Calculated properties

compound & space group & method & average net Bader charge per Ag atom [e] & average net Bader charge per Te atom [e] & average net Bader charge per Se atom [e] & average net Bader charge per S atom [e] \\
\hline
ordered AgTe$_{0.5}$Se$_{0.25}$S$_{1.25}$ & No. 38 & r2SCAN+rVV10 & 0.43 & 0.95 & -0.47 & -0.63 \\